First-principles data

HSE06 predicts that polar orthorhombic ZrO2 (space group Pca2_1) with 6.25% of the cations replaced by Gd and 3.12% of the anions replaced by F (stress-free, one quasi-random Zr30Gd2O62F2 cell) (remark: not checked against measurements) has a mean optical permittivity of 4.58.